First-principles data

tantala (Pmm2, no. 25), biaxially strained by +0.8% in the (001) plane / LDA / longest distance from Ta to its first shell of neighbours: 2.323 Å / strain normal to the (001) plane: -0.503 %
TaNbW2Mo2 (Amm2) / PBEsol / longest distance from Ta to its first shell of neighbours: 2.788 Å
TiTaNbN3 (Pmm2, no. 25), ε_[001] = -2%, uniaxial / PBEsol / longest distance from Ta to its first shell of neighbours: 2.193 Å / mean transverse strain: 0.482 %
TaIrO4 (P21/c, no. 14), 10 GPa / r²SCAN / longest distance from Ta to its first shell of neighbours: 2.012 Å / change in volume: -3.044 %
Ta2WCN2 (Amm2), -3% uniaxial strain along [010] / PBE / longest distance from Ta to its first shell of neighbours: 2.186 Å / mean transverse strain: 0.826 %
TaW (Cmmm, no. 65), biaxially strained by +2.4% in the (001) plane / PBEsol / longest distance from Ta to its first shell of neighbours: 2.855 Å / strain normal to the (001) plane: -2.417 %
TaNbN2 (C2, no. 5), biaxially strained by +0.5% in the (010) plane / PBE / longest distance from Ta to its first shell of neighbours: 2.180 Å / strain normal to the (010) plane: -0.346 %
AgLiTa2S6 (Cmmm, no. 65), 4.5 GPa / r²SCAN / longest distance from Ta to its first shell of neighbours: 2.411 Å / change in volume: -4.832 %
TaV2CN2 (Amm2, no. 38), biaxially strained by -0.8% in the (001) plane / r²SCAN / longest distance from Ta to its first shell of neighbours: 2.189 Å / strain normal to the (001) plane: 0.454 %
Ti2TaAl3 (Pmmm, no. 47) / PBEsol / longest distance from Ta to its first shell of neighbours: 2.841 Å
TaVWN3 (Amm2, no. 38), 3 GPa / r²SCAN / longest distance from Ta to its first shell of neighbours: 2.188 Å / change in volume: -0.814 %
Ta2W2S5Se3 (Cm, no. 8), biaxially strained by +1.5% in the (100) plane / PBE+D3(BJ) / longest distance from Ta to its first shell of neighbours: 2.610 Å / strain normal to the (100) plane: -0.338 %
Ta2Nb2VN5 (C2/m), at 6 GPa / PBEsol / longest distance from Ta to its first shell of neighbours: 2.173 Å / change in volume: -1.711 %
TaNbMo2Ni12 (Pmm2, no. 25), biaxially strained by -1.5% in the (001) plane / LDA / longest distance from Ta to its first shell of neighbours: 2.580 Å / strain normal to the (001) plane: 1.365 %
AgLiTa2O6 (Cmmm) / PBE / longest distance from Ta to its first shell of neighbours: 2.006 Å
SbTaS4 (Cm, no. 8), 4.5 GPa / PBE+D3(BJ) / longest distance from Ta to its first shell of neighbours: 2.478 Å / change in volume: -9.329 %
Al2TaNbO8 (Cm), +2.4% biaxial strain in the (001) plane / PBEsol / longest distance from Ta to its first shell of neighbours: 2.228 Å / strain normal to the (001) plane: -1.290 %
TiTaAl6 (Cmmm, no. 65), biaxially strained by +3% in the (001) plane / LDA / longest distance from Ta to its first shell of neighbours: 2.908 Å / strain normal to the (001) plane: -0.660 %
ZrTa2N3 (C2/m, no. 12), ε_[001] = +1.5%, uniaxial / PBE / longest distance from Ta to its first shell of neighbours: 2.249 Å / mean transverse strain: -0.484 %
TiTaW (Imma, no. 74), ε_[001] = -3.6%, uniaxial / PBEsol / longest distance from Ta to its first shell of neighbours: 3.202 Å / mean transverse strain: 1.332 %
TaNb5N6 (Imm2, no. 44), ε_[001] = -3%, uniaxial / r²SCAN / longest distance from Ta to its first shell of neighbours: 2.224 Å / mean transverse strain: 0.677 %
TiTaSiGe (Pmmm, no. 47), biaxially strained by +1% in the (001) plane / r²SCAN / longest distance from Ta to its first shell of neighbours: 2.973 Å / strain normal to the (001) plane: -0.918 %
TiTaGeSi3 (C2, no. 5), 3 GPa / PBEsol / longest distance from Ta to its first shell of neighbours: 2.814 Å / change in volume: -1.735 %
Ta3NbC4 (C2/m, no. 12), ε_[010] = +1.6%, uniaxial / r²SCAN / longest distance from Ta to its first shell of neighbours: 2.246 Å / mean transverse strain: -0.371 %
Hf2TaS5Se (Cm), -1.5% biaxial strain in the (001) plane / PBE+D3(BJ) / longest distance from Ta to its first shell of neighbours: 2.590 Å / strain normal to the (001) plane: 0.576 %
ScSr2TaO6 (Pmm2, no. 25) / PBE (remark: doubtful) / longest distance from Ta to its first shell of neighbours: 2.100 Å
Ta2VC3 (Immm, no. 71), biaxially strained by +1.5% in the (100) plane / LDA / longest distance from Ta to its first shell of neighbours: 2.211 Å / strain normal to the (100) plane: -0.930 %
Ta2NbSi6 (C222), -3% biaxial strain in the (001) plane / r²SCAN / longest distance from Ta to its first shell of neighbours: 2.737 Å / strain normal to the (001) plane: 1.219 %
Y2TaNbO8 (Immm, no. 71), 10 GPa / PBE / longest distance from Ta to its first shell of neighbours: 2.034 Å / change in volume: -5.207 %
Ta10Ge3Si3 (Fmm2) / r²SCAN / longest distance from Ta to its first shell of neighbours: 3.190 Å
KLiTa2O6 (Pmm2, no. 25), ε_[010] = +1.6%, uniaxial / PBE / longest distance from Ta to its first shell of neighbours: 2.128 Å / mean transverse strain: -0.367 %
Ta6CN2 (C2/m), -1.2% biaxial strain in the (001) plane / r²SCAN / longest distance from Ta to its first shell of neighbours: 2.185 Å / strain normal to the (001) plane: 1.338 %